DFT results

Si on Al's site next to interstitial N in wurtzite AlN (P63mc) (charge -1, spin 1/2, about C1 symmetry, nucleus: N with 3 Al at 1.84 to 1.95 Å and 1 Si at 1.85 Å, 1.85 Å from the atom with the most spin) was studied in r2SCAN on HSE06 geometries (remark: this charge is never the stable one; the sign means little, as η is near 1), where its ¹⁴N nuclear quadrupole coupling constant equals -1.27 MHz.
Si-site Re in beta-silicon nitride (charge +1, spin 1, about Cs symmetry, nucleus: N with 2 Si at 1.76 Å and 1 Re at 1.94 Å, 1.94 Å from the atom with the most spin) was studied in r2SCAN on HSE06 geometries, where its ¹⁴N nuclear quadrupole coupling constant equals -1.61 MHz and its Voronoi spin population of the atom equals 0.139 electrons.
A pair made of Ga-site In and Ga-site Ca in wurtzite gallium(III) nitride (No. 186) (charge 0, spin 1/2, about C1 symmetry, nucleus: N with 4 Ga at 1.92 to 1.96 Å, 2.88 Å from the atom with the most spin) was studied in r2SCAN on HSE06 geometries, where its ¹⁴N nuclear quadrupole coupling constant equals 0.27 MHz and its Voronoi spin population of the atom equals 0.067 electrons.
Si on B's site in h-BN (P63/mmc) (at the measured lattice, charge 0, spin 1/2, about C3v symmetry, nucleus: N with 3 B at 1.45 Å, 3.8 Å from the atom with the most spin, mean of 6 alike) was studied in r2SCAN on HSE06 geometries, where its ¹⁴N nuclear quadrupole coupling constant equals -0.09 MHz and its Voronoi spin population of the atom equals 0.002 electrons.